Relaxed structures from a DFT study of interstitial C near the interface of Al2O3 on 4H-SiC(0001)

They can include metastable forms and reference structures, such as a clean host or a free molecule. Learned potentials proposed many of the starting structures, and made any amorphous part.

A periodic cell (Al50C76H4O81Si75, charge +1, net moment 1 μB), relaxed in r2SCAN:
286
Lattice="11.0974 0 0 -0.4268 11.0892 0 0.2194 0.2714 24.2736" pbc="T T T"
C 8.164 0.775 0.126
C 10.314 3.058 0.221
C 7.303 3.726 0.213
C 4.268 4.418 0.178
C 6.475 6.635 0.225
C 0.426 8.183 0.215
C 5.574 9.608 0.184
C 0.043 0.066 0.299
C 5.162 1.495 0.319
C 3.418 7.492 0.278
C 8.665 8.889 0.261
C 2.574 10.454 0.289
C 2.197 2.314 0.388
C 1.281 5.213 0.379
C 9.448 5.956 0.428
Si 6.472 0.244 0.808
Si 8.594 2.499 0.792
Si 5.596 3.249 0.841
Si 4.729 6.169 0.765
Si 6.879 8.379 0.793
Si 0.444 1.818 0.889
Si 7.719 5.428 0.904
Si 1.693 6.993 0.869
Si 3.912 9.186 0.902
Si 0.86 9.874 0.888
Si 8.986 10.66 0.857
Si 3.479 1.05 0.986
Si 2.625 4.034 1.009
Si 9.902 7.676 0.992
Si 10.693 4.717 1.052
C 6.459 0.277 2.73
C 8.591 2.502 2.729
C 4.728 6.206 2.709
C 6.897 8.419 2.718
C 3.463 1.039 2.831
C 0.48 1.783 2.784
C 5.594 3.25 2.752
C 7.723 5.452 2.793
C 1.742 6.947 2.779
C 9.871 7.686 2.847
C 3.881 9.184 2.78
C 0.904 9.905 2.781
C 9.012 10.646 2.759
C 2.61 4.006 2.854
C 10.709 4.721 2.885
Si 1.747 0.539 3.42
Si 9.859 1.282 3.396
Si 6.883 2.01 3.366
Si 3.906 2.77 3.436
Si 8.987 4.215 3.434
Si 6.01 4.977 3.389
Si 3.041 5.741 3.419
Si 8.151 7.184 3.409
Si 5.177 7.928 3.361
Si 2.178 8.672 3.412
Si 10.29 9.422 3.42
Si 7.306 10.142 3.38
Si 4.335 10.892 3.415
Si 0.902 3.492 3.463
Si 0.052 6.458 3.462
C 1.755 0.54 5.311
C 9.864 1.283 5.301
C 6.877 2.014 5.279
C 3.899 2.761 5.322
C 0.908 3.493 5.34
C 9.001 4.228 5.325
C 6.016 4.98 5.294
C 3.043 5.726 5.316
C 0.053 6.455 5.34
C 8.153 7.194 5.307
C 5.173 7.932 5.279
C 2.182 8.672 5.308
C 10.293 9.423 5.311
C 7.304 10.145 5.288
C 4.321 10.891 5.306
Si 6.454 0.29 5.916
Si 3.465 1.034 5.929
Si 0.477 1.767 5.94
Si 8.575 2.504 5.929
Si 5.609 3.254 5.923
Si 2.619 3.995 5.94
Si 10.716 4.725 5.946
Si 7.724 5.47 5.928
Si 4.75 6.214 5.93
Si 1.762 6.949 5.944
Si 9.863 7.694 5.929
Si 6.875 8.424 5.922
Si 3.892 9.164 5.921
Si 0.905 9.905 5.933
Si 9.007 10.648 5.923
C 6.445 0.289 7.809
C 3.466 1.038 7.818
C 0.482 1.765 7.827
C 8.572 2.504 7.821
C 5.614 3.26 7.817
C 2.621 3.991 7.829
C 10.722 4.723 7.83
C 7.738 5.476 7.821
C 4.756 6.215 7.833
C 1.764 6.941 7.828
C 9.868 7.697 7.813
C 6.873 8.425 7.827
C 3.885 9.166 7.822
C 0.908 9.899 7.822
C 9.006 10.649 7.818
Si 5.176 1.533 8.435
Si 10.283 2.988 8.438
Si 4.33 4.485 8.449
Si 9.449 5.974 8.444
Si 0.483 8.171 8.448
Si 8.586 8.923 8.441
Si 5.587 9.658 8.448
Si 10.722 11.126 8.444
Si 8.139 0.779 8.45
Si 2.192 2.268 8.457
Si 7.317 3.763 8.458
Si 1.337 5.215 8.455
Si 6.466 6.696 8.467
Si 3.466 7.44 8.458
Si 2.608 10.411 8.455
C 5.176 1.55 10.315
C 10.267 2.972 10.318
C 9.475 5.986 10.318
C 0.495 8.162 10.34
C 8.591 8.926 10.345
C 10.72 11.113 10.335
C 8.113 0.769 10.357
C 2.194 2.276 10.378
C 7.33 3.785 10.377
C 4.334 4.481 10.35
C 1.342 5.201 10.356
C 6.485 6.685 10.403
C 3.458 7.434 10.36
C 5.567 9.65 10.363
C 2.605 10.429 10.364
Si 0.468 1.76 10.919
Si 8.556 2.492 10.915
Si 5.63 3.265 10.933
Si 10.718 4.705 10.928
Si 6.882 8.437 10.9
Si 8.997 10.658 10.935
Si 6.392 0.289 10.996
Si 3.488 1.071 10.982
Si 2.624 4.001 10.962
Si 7.829 5.501 11.042
Si 4.752 6.207 10.966
Si 1.751 6.912 10.973
Si 9.891 7.697 10.961
Si 3.849 9.158 10.957
Si 0.902 9.883 10.954
H 0.459 1.719 12.4
O 10.662 4.62 12.508
H 4.728 6.198 12.459
O 6.147 0.266 12.62
O 8.432 2.44 12.585
O 5.633 3.225 12.607
O 2.772 4.033 12.644
O 1.82 6.874 12.638
O 9.853 7.846 12.615
O 3.685 9.247 12.611
O 0.864 9.702 12.601
O 9.036 10.707 12.58
O 3.642 1.175 12.666
O 8.126 5.574 12.685
C 6.892 8.234 12.853
Al 4.202 10.818 13.485
Al 4.032 2.954 13.575
Al 9.36 4.227 13.637
Al 2.022 8.508 13.681
O 6.103 8.575 13.655
Al 10.203 9.47 13.682
Al 9.552 1.121 13.761
Al 6.916 2.44 13.812
Al 2.494 5.449 13.945
Al 8.696 7.023 13.861
O 10.277 2.724 14.204
O 10.457 11.174 14.412
O 7.948 1.065 14.625
O 7.777 3.838 14.649
O 2.721 10.169 14.616
O 5.187 2.079 14.676
O 3.896 4.436 14.746
O 9.819 5.711 14.734
O 2.851 7.11 14.738
O 8.868 8.728 14.665
O 0.506 8.848 14.794
O 2.011 1.694 14.904
Al 1.071 11.062 14.905
O 1.196 4.591 14.991
Al 0.695 2.831 15.087
O 5.081 10.628 15.212
O 7.547 6.777 15.309
Al 6.68 11.232 15.815
Al 7.636 5.116 15.861
Al 0.044 5.595 15.956
Al 3.796 9.658 16.119
Al 4.743 1.357 16.226
Al 8.11 8.363 16.243
Al 4.37 4.396 16.439
Al 2.817 7.195 16.497
O 0.946 6.938 16.629
Al 0.348 8.655 16.625
O 0.544 10.693 16.645
O 10.94 2.406 16.651
O 6.193 4.391 16.808
O 4.52 8.037 16.834
O 6.391 1.395 16.934
O 2.295 8.914 16.878
O 7.36 10.007 16.868
O 4.047 2.771 17.131
O 8.974 5.122 17.138
O 3.42 11.165 17.071
O 9.671 8.417 17.194
O 3.225 5.559 17.273
Al 0.193 0.964 17.591
O 0.314 4.748 17.621
O 7.278 7.43 17.731
Al 6.803 2.918 17.777
Al 10.04 3.587 17.755
Al 1.88 10.461 17.899
O 8.505 2.711 18.12
Al 5.618 7.798 18.224
Al 8.707 6.504 18.302
O 1.801 1.114 18.41
Al 1.849 5.181 18.414
O 9.586 11.247 18.53
Al 3.264 2.103 18.566
O 0.565 9.09 18.633
Al 7.141 10.327 18.683
O 5.545 9.511 18.877
Al 9.891 9.06 19.021
O 10.627 2.619 19.229
O 2.364 3.562 19.181
Al 9.125 1.494 19.417
O 6.122 3.476 19.392
O 9.848 7.227 19.431
O 2.678 10.018 19.382
O 7.368 0.832 19.535
O 4.588 1.2 19.489
O 5.364 6.471 19.523
O 8.169 9.278 19.612
O 8.171 5.471 19.669
O 1.68 6.446 19.683
Al 4.302 10.48 19.681
Al 1.775 8.418 19.841
Al 6.5 5.14 19.937
Al 1.013 2.828 20.106
Al 5.866 2.072 20.501
O 3.385 8.134 20.597
Al 9.436 6.259 20.909
O 10.188 9.708 20.933
O 1.501 1.363 21.051
Al 4.423 6.893 21.071
O 9.606 1.176 21.209
O 0.682 4.174 21.181
Al 1.502 5.809 21.431
Al 8.506 9.17 21.412
O 4.512 10.331 21.444
Al 11.137 0.263 21.496
O 1.355 9.066 21.528
O 4.397 2.557 21.623
O 3.416 5.47 21.602
O 11.015 6.824 21.745
O 8.278 7.371 21.684
O 7.185 2.332 21.801
O 6.478 5.153 21.766
O 5.73 7.879 21.861
O 9.249 4.67 21.998
Al 3.018 9.329 22.041
O 7.268 10.355 21.967
Al 2.959 1.433 22.14
Al 8.249 0.938 22.388
Al 7.658 3.95 22.522
Al -0.006 8.495 22.547
Al 5.75 9.597 22.492
Al 3.907 4.064 22.628
Al 6.888 6.782 22.571
Al 10.846 4.187 22.73
O 2.742 10.951 23.037
O 0.374 0.33 23.147
O 3.514 8.032 23.122
O 9.359 9.116 23.114
O 2.579 2.812 23.186
O 1.232 5.241 23.222
H 5.355 1.756 23.499
H 9.719 6.275 23.613

A periodic cell (Al50C76H4O81Si75, charge +2), relaxed in r2SCAN:
286
Lattice="11.0974 0 0 -0.4268 11.0892 0 0.2194 0.2714 24.2736" pbc="T T T"
C 8.167 0.778 0.121
C 10.316 3.06 0.217
C 7.306 3.729 0.208
C 4.27 4.42 0.173
C 6.478 6.638 0.22
C 0.43 8.185 0.214
C 5.578 9.611 0.179
C 0.047 0.07 0.295
C 5.164 1.498 0.315
C 3.421 7.494 0.274
C 8.67 8.892 0.253
C 2.578 10.456 0.288
C 2.2 2.317 0.385
C 1.284 5.215 0.374
C 9.451 5.959 0.423
Si 6.475 0.247 0.802
Si 8.597 2.502 0.786
Si 5.599 3.252 0.835
Si 4.732 6.172 0.759
Si 6.883 8.382 0.785
Si 8.99 10.663 0.85
Si 0.446 1.821 0.884
Si 7.723 5.431 0.897
Si 1.698 6.994 0.865
Si 3.915 9.189 0.897
Si 0.864 9.878 0.884
Si 3.482 1.054 0.982
Si 2.628 4.037 1.004
Si 10.696 4.72 1.047
Si 9.905 7.678 0.987
C 6.463 0.282 2.727
C 8.595 2.506 2.724
C 5.598 3.254 2.748
C 4.732 6.21 2.705
C 6.901 8.423 2.713
C 3.468 1.043 2.828
C 0.484 1.787 2.781
C 7.728 5.455 2.788
C 1.747 6.95 2.776
C 9.876 7.69 2.843
C 3.886 9.188 2.776
C 0.908 9.909 2.778
C 9.016 10.65 2.754
C 2.614 4.01 2.851
C 10.713 4.724 2.881
Si 1.752 0.543 3.414
Si 9.863 1.287 3.389
Si 6.887 2.015 3.358
Si 3.91 2.774 3.431
Si 8.992 4.219 3.426
Si 6.014 4.981 3.381
Si 3.045 5.745 3.412
Si 8.155 7.188 3.4
Si 5.181 7.932 3.351
Si 2.182 8.676 3.405
Si 10.294 9.426 3.413
Si 7.311 10.147 3.371
Si 4.339 10.896 3.408
Si 0.906 3.495 3.457
Si 0.057 6.462 3.454
C 1.761 0.545 5.309
C 9.87 1.29 5.298
C 6.882 2.021 5.275
C 3.904 2.766 5.321
C 0.914 3.497 5.337
C 9.008 4.233 5.32
C 6.021 4.985 5.29
C 3.047 5.731 5.312
C 0.059 6.459 5.336
C 8.159 7.198 5.302
C 5.177 7.937 5.275
C 2.187 8.676 5.304
C 10.299 9.429 5.308
C 7.31 10.151 5.284
C 4.326 10.896 5.302
Si 6.46 0.299 5.903
Si 3.471 1.039 5.925
Si 0.483 1.772 5.933
Si 8.58 2.511 5.921
Si 5.614 3.26 5.917
Si 2.624 4 5.934
Si 10.723 4.729 5.937
Si 7.73 5.473 5.914
Si 4.753 6.218 5.918
Si 1.768 6.954 5.936
Si 9.871 7.699 5.916
Si 6.88 8.429 5.905
Si 3.895 9.169 5.909
Si 0.911 9.91 5.927
Si 9.015 10.656 5.911
C 6.453 0.301 7.801
C 3.472 1.043 7.82
C 0.489 1.771 7.825
C 8.578 2.513 7.82
C 5.621 3.267 7.817
C 2.627 3.997 7.828
C 10.728 4.729 7.826
C 7.746 5.48 7.812
C 4.758 6.22 7.826
C 1.771 6.946 7.826
C 9.878 7.701 7.805
C 6.881 8.432 7.825
C 3.888 9.172 7.816
C 0.916 9.905 7.822
C 9.015 10.661 7.812
Si 8.147 0.79 8.443
Si 5.182 1.543 8.43
Si 10.292 2.994 8.431
Si 4.334 4.49 8.445
Si 9.456 5.977 8.432
Si 6.468 6.688 8.435
Si 0.492 8.176 8.441
Si 8.608 8.935 8.407
Si 5.585 9.677 8.411
Si 10.733 11.133 8.439
Si 2.199 2.274 8.453
Si 7.324 3.77 8.455
Si 1.344 5.221 8.451
Si 3.47 7.446 8.453
Si 2.615 10.416 8.455
C 5.185 1.558 10.316
C 10.277 2.978 10.313
C 9.48 5.991 10.309
C 0.499 8.165 10.336
C 8.604 8.937 10.332
C 5.575 9.665 10.339
C 10.73 11.116 10.337
C 8.121 0.783 10.358
C 2.203 2.283 10.377
C 7.339 3.804 10.384
C 4.342 4.491 10.351
C 1.348 5.207 10.358
C 6.488 6.696 10.389
C 3.464 7.443 10.362
C 2.617 10.43 10.378
Si 6.883 8.446 10.665
Si 0.478 1.766 10.917
Si 8.567 2.51 10.914
Si 5.639 3.276 10.933
Si 10.722 4.708 10.92
Si 9.899 7.692 10.946
Si 9.008 10.675 10.93
Si 6.402 0.304 10.987
Si 3.494 1.079 10.979
Si 2.632 4.008 10.962
Si 7.84 5.524 11.047
Si 4.753 6.217 10.964
Si 1.756 6.916 10.973
Si 3.864 9.161 10.966
Si 0.91 9.881 10.955
H 0.468 1.724 12.398
O 10.638 4.625 12.502
H 4.757 6.217 12.458
O 6.154 0.239 12.614
O 8.451 2.467 12.59
O 5.646 3.229 12.608
O 2.782 4.04 12.646
O 1.821 6.876 12.64
O 9.834 7.842 12.602
O 3.785 9.243 12.625
O 0.863 9.676 12.603
O 9.036 10.7 12.578
O 3.648 1.185 12.665
O 8.114 5.658 12.689
O 6.829 8.469 12.68
Al 4.176 10.845 13.482
Al 4.045 2.97 13.578
Al 9.378 4.168 13.643
Al 1.986 8.479 13.714
C 6.723 8.983 13.706
Al 10.229 9.464 13.666
Al 9.567 1.106 13.766
Al 6.921 2.452 13.82
Al 8.847 6.931 13.905
Al 2.505 5.444 13.955
O 10.307 2.698 14.203
O 10.477 11.155 14.399
O 7.95 1.057 14.611
O 7.797 3.846 14.645
O 8.852 8.701 14.623
O 2.688 10.153 14.597
O 5.199 2.088 14.674
O 3.912 4.444 14.749
O 9.878 5.672 14.741
O 2.847 7.103 14.746
O 0.468 8.779 14.796
O 2.036 1.707 14.908
Al 1.083 11.092 14.924
O 1.218 4.582 15.005
Al 0.715 2.831 15.102
O 5.042 10.649 15.201
O 7.568 6.769 15.251
Al 6.665 11.226 15.8
Al 7.622 5.113 15.869
Al 0.076 5.575 15.993
Al 3.777 9.662 16.117
Al 4.739 1.36 16.223
Al 8.105 8.361 16.241
Al 4.372 4.393 16.448
Al 2.823 7.192 16.509
O 10.942 2.403 16.646
Al 0.349 8.642 16.638
O 0.54 10.698 16.64
O 0.961 6.926 16.658
O 6.196 4.383 16.804
O 4.522 8.043 16.818
O 7.353 9.997 16.844
O 6.391 1.388 16.923
O 2.288 8.913 16.867
O 4.047 2.769 17.131
O 8.981 5.13 17.122
O 3.403 11.169 17.057
O 9.666 8.409 17.172
O 3.234 5.558 17.281
Al 0.189 0.971 17.61
O 0.322 4.734 17.639
O 7.271 7.412 17.692
Al 6.802 2.903 17.789
Al 10.041 3.58 17.758
Al 1.872 10.463 17.899
O 8.508 2.713 18.121
Al 5.618 7.799 18.219
Al 8.709 6.507 18.297
O 1.803 1.111 18.41
Al 1.86 5.178 18.43
O 9.575 11.229 18.519
Al 3.266 2.1 18.571
O 0.56 9.09 18.62
Al 7.139 10.327 18.672
O 5.542 9.513 18.86
Al 9.886 9.074 19.024
O 10.642 2.586 19.21
O 2.37 3.558 19.185
Al 9.122 1.483 19.418
O 6.117 3.476 19.39
O 9.848 7.232 19.422
O 2.68 10.011 19.37
O 7.371 0.829 19.516
O 4.592 1.197 19.482
O 5.366 6.477 19.515
O 8.155 9.262 19.596
O 8.169 5.473 19.656
O 1.681 6.449 19.684
Al 4.302 10.476 19.681
Al 1.771 8.419 19.842
Al 6.499 5.143 19.934
Al 1.015 2.824 20.108
Al 5.853 2.079 20.509
O 3.38 8.136 20.598
Al 9.439 6.262 20.904
O 10.177 9.717 20.909
O 1.502 1.36 21.047
Al 4.422 6.897 21.072
O 9.606 1.178 21.204
O 0.676 4.176 21.172
Al 1.503 5.81 21.432
Al 8.503 9.169 21.403
O 4.51 10.331 21.44
Al 11.137 0.261 21.494
O 1.347 9.078 21.524
O 4.391 2.557 21.619
O 3.416 5.47 21.596
O 11.018 6.828 21.739
O 8.279 7.372 21.677
O 7.182 2.332 21.794
O 6.478 5.155 21.76
O 5.732 7.881 21.857
O 9.249 4.672 21.99
Al 3.014 9.331 22.041
O 7.268 10.357 21.957
Al 2.954 1.433 22.143
Al 8.249 0.939 22.384
Al 7.658 3.951 22.516
Al 5.751 9.599 22.487
Al 3.905 4.066 22.626
Al 6.89 6.784 22.566
Al -0.002 8.489 22.552
Al 10.844 4.188 22.726
O 2.743 10.952 23.037
O 0.379 0.336 23.144
O 3.513 8.031 23.117
O 9.365 9.12 23.104
O 2.577 2.816 23.183
O 1.232 5.242 23.216
H 5.356 1.758 23.495
H 9.722 6.277 23.608

A periodic cell (Al50C76H4O81Si75, charge +2), relaxed in r2SCAN:
286
Lattice="11.0974 0 0 -0.4268 11.0892 0 0.2194 0.2714 24.2736" pbc="T T T"
C 8.165 0.775 0.122
C 10.315 3.052 0.208
C 7.306 3.725 0.205
C 4.27 4.414 0.167
C 6.476 6.633 0.219
C 0.431 8.174 0.22
C 8.672 8.885 0.249
C 5.577 9.607 0.175
C 0.044 0.063 0.295
C 5.165 1.493 0.307
C 3.419 7.485 0.256
C 2.574 10.451 0.278
C 2.198 2.311 0.38
C 1.282 5.203 0.362
C 9.451 5.951 0.417
Si 6.475 0.243 0.796
Si 8.598 2.498 0.78
Si 5.599 3.247 0.827
Si 4.732 6.164 0.751
Si 6.883 8.377 0.777
Si 8.99 10.658 0.845
Si 0.447 1.815 0.88
Si 7.723 5.425 0.891
Si 1.7 6.981 0.856
Si 3.914 9.181 0.882
Si 0.863 9.873 0.878
Si 3.482 1.049 0.971
Si 2.63 4.029 0.999
Si 10.697 4.71 1.036
Si 9.904 7.668 0.985
C 6.47 0.278 2.716
C 8.604 2.503 2.716
C 5.604 3.25 2.739
C 4.738 6.202 2.696
C 6.91 8.417 2.701
C 9.024 10.645 2.745
C 3.474 1.039 2.817
C 0.494 1.783 2.775
C 2.622 4.004 2.847
C 7.734 5.449 2.779
C 1.756 6.938 2.764
C 9.885 7.681 2.835
C 3.89 9.18 2.76
C 0.916 9.905 2.766
C 10.723 4.717 2.871
Si 6.896 2.013 3.344
Si 5.189 7.924 3.336
Si 1.761 0.538 3.406
Si 9.874 1.284 3.377
Si 3.919 2.768 3.425
Si 9.002 4.218 3.416
Si 6.022 4.975 3.375
Si 3.055 5.737 3.408
Si 0.068 6.452 3.445
Si 8.165 7.18 3.388
Si 2.186 8.666 3.386
Si 10.305 9.418 3.397
Si 7.32 10.141 3.355
Si 4.345 10.89 3.39
Si 0.916 3.49 3.452
C 1.778 0.539 5.303
C 9.89 1.288 5.283
C 6.901 2.022 5.257
C 3.922 2.76 5.316
C 0.932 3.494 5.334
C 9.025 4.238 5.308
C 6.037 4.979 5.288
C 3.066 5.724 5.311
C 0.076 6.45 5.325
C 8.178 7.189 5.283
C 5.191 7.928 5.254
C 2.192 8.664 5.276
C 10.318 9.417 5.285
C 7.327 10.145 5.26
C 4.339 10.888 5.281
Si 6.477 0.297 5.867
Si 3.491 1.031 5.914
Si 0.502 1.769 5.927
Si 8.603 2.518 5.895
Si 5.633 3.253 5.912
Si 2.643 3.994 5.934
Si 10.74 4.726 5.934
Si 7.746 5.473 5.913
Si 4.774 6.215 5.918
Si 1.782 6.946 5.928
Si 9.889 7.69 5.902
Si 6.902 8.418 5.875
Si 3.896 9.155 5.871
Si 0.926 9.899 5.909
Si 9.039 10.646 5.878
C 6.484 0.295 7.757
C 3.504 1.034 7.817
C 0.52 1.77 7.824
C 8.612 2.528 7.785
C 5.647 3.258 7.823
C 2.655 3.99 7.832
C 10.751 4.726 7.827
C 7.764 5.484 7.818
C 4.786 6.217 7.833
C 1.787 6.938 7.82
C 9.899 7.695 7.789
C 6.91 8.421 7.772
C 3.883 9.154 7.756
C 0.938 9.894 7.803
C 9.056 10.648 7.762
Si 8.209 0.793 8.344
Si 5.589 9.64 8.303
Si 5.218 1.527 8.414
Si 10.32 2.993 8.43
Si 7.353 3.77 8.45
Si 1.368 5.214 8.45
Si 9.477 5.979 8.431
Si 3.487 7.438 8.44
Si 0.508 8.169 8.434
Si 8.623 8.932 8.383
Si 2.635 10.402 8.43
Si -0.332 11.126 8.418
Si 2.234 2.265 8.457
Si 4.364 4.486 8.451
Si 6.496 6.71 8.454
C 5.551 9.607 10.143
C 8.231 0.793 10.216
C 10.31 2.977 10.327
C 9.502 6 10.311
C 0.514 8.161 10.337
C 8.624 8.951 10.285
C -0.317 11.116 10.317
C 5.263 1.511 10.354
C 2.263 2.264 10.392
C 7.374 3.804 10.386
C 4.382 4.476 10.363
C 1.378 5.195 10.357
C 6.519 6.733 10.439
C 3.478 7.429 10.357
C 2.634 10.417 10.353
Si 6.559 0.201 10.674
Si 6.898 8.513 10.786
Si 0.522 1.759 10.92
Si 8.589 2.495 10.904
Si 5.687 3.263 10.944
Si 10.747 4.718 10.92
Si 9.898 7.716 10.941
Si 3.874 9.156 10.925
Si 9.066 10.677 10.872
Si 3.55 1.032 10.994
Si 2.667 3.997 10.969
Si 4.782 6.219 10.979
Si 1.769 6.91 10.97
Si 0.934 9.873 10.957
Si 7.862 5.541 11.051
C 6.344 10.405 12.341
H 0.511 1.707 12.4
O 6.722 9.153 12.425
O 10.675 4.673 12.504
H 4.744 6.21 12.472
O 9.034 10.774 12.524
O 8.377 2.35 12.568
O 5.677 3.221 12.626
O 1.799 6.869 12.644
O 9.787 7.902 12.599
O 3.764 9.266 12.587
O 0.866 9.686 12.611
O 3.743 1.108 12.689
O 2.799 4.027 12.659
O 8.139 5.672 12.698
O 5.781 10.928 13.326
Al 4.093 3.026 13.606
Al 3.974 10.735 13.63
Al 9.509 1.174 13.746
Al 9.414 4.324 13.672
Al 1.873 8.449 13.744
Al 10.108 9.515 13.673
Al 6.946 2.549 13.9
Al 8.75 7.037 13.911
Al 2.457 5.448 13.97
O 10.262 2.768 14.166
O 10.377 11.192 14.417
O 8.755 8.766 14.626
O 7.933 1.144 14.697
O 5.215 2.153 14.73
O 7.818 3.932 14.652
O 9.868 5.792 14.735
O 2.619 10.105 14.675
O 3.889 4.484 14.762
O 2.749 7.113 14.778
O 0.385 8.859 14.822
O 1.948 1.661 14.922
O 1.169 4.588 15.021
Al 0.966 11.053 14.966
Al 0.659 2.83 15.098
O 7.505 6.808 15.26
O 4.913 10.729 15.464
Al 7.048 0.207 15.87
Al 7.582 5.174 15.893
Al 0.024 5.599 16.016
Al 8.034 8.4 16.235
Al 4.706 1.355 16.259
Al 3.69 9.702 16.298
Al 4.33 4.415 16.467
Al 2.747 7.212 16.544
O 10.853 2.431 16.634
O 0.887 6.962 16.671
Al 0.262 8.664 16.67
O 0.426 10.711 16.689
O 6.161 4.424 16.814
O 4.429 8.065 16.889
O 2.198 8.938 16.944
O 7.309 10.033 16.863
O 6.349 1.442 16.997
O 4 2.79 17.126
O 8.972 5.182 17.112
O 9.588 8.401 17.201
O 3.24 11.263 17.162
O 3.18 5.572 17.288
Al 11.164 1.01 17.627
O 0.296 4.746 17.656
O 7.208 7.434 17.696
Al 6.754 2.965 17.817
Al 9.996 3.618 17.772
Al 1.73 10.491 17.985
O 8.455 2.777 18.161
Al 8.679 6.568 18.292
Al 5.57 7.823 18.258
O 1.664 1.146 18.47
Al 3.213 2.05 18.53
Al 1.838 5.158 18.453
O 9.437 11.264 18.513
O 0.489 9.115 18.659
Al 7.113 10.366 18.696
O 5.492 9.559 18.856
Al 9.823 9.085 19.062
O 10.597 2.595 19.204
O 2.354 3.54 19.173
Al 9.058 1.533 19.449
O 6.073 3.507 19.413
O 9.821 7.253 19.443
O 2.602 10.049 19.428
O 4.543 1.208 19.498
O 5.332 6.498 19.541
O 7.313 0.864 19.564
O 8.137 5.504 19.642
O 8.09 9.258 19.618
O 1.653 6.449 19.69
Al 4.244 10.494 19.697
Al 6.47 5.17 19.948
Al 1.724 8.413 19.859
Al 0.999 2.791 20.078
Al 5.834 2.079 20.505
O 3.358 8.154 20.579
Al 9.413 6.26 20.905
O 10.132 9.756 20.885
O 1.477 1.357 21.065
Al 4.386 6.918 21.102
O 9.583 1.211 21.218
O 0.667 4.152 21.155
Al 1.483 5.789 21.43
Al 8.483 9.174 21.42
O 4.49 10.334 21.448
Al 11.107 0.275 21.503
O 1.31 9.052 21.541
O 4.382 2.556 21.631
O 3.396 5.472 21.598
O 10.996 6.809 21.744
O 8.265 7.375 21.688
O 7.163 2.344 21.803
O 6.467 5.166 21.77
O 5.718 7.893 21.862
O 9.236 4.664 21.976
Al 2.984 9.337 22.036
O 7.258 10.368 21.971
Al 2.94 1.438 22.137
Al 8.229 0.954 22.392
Al 7.644 3.956 22.515
Al 5.738 9.61 22.486
Al 3.895 4.064 22.621
Al 6.874 6.79 22.569
Al -0.01 8.451 22.581
Al 10.834 4.166 22.709
O 2.718 10.951 23.029
O 0.357 0.332 23.146
O 3.496 8.016 23.094
O 9.371 9.111 23.1
O 2.564 2.818 23.181
O 1.22 5.226 23.207
H 5.356 1.756 23.487
H 9.721 6.264 23.602
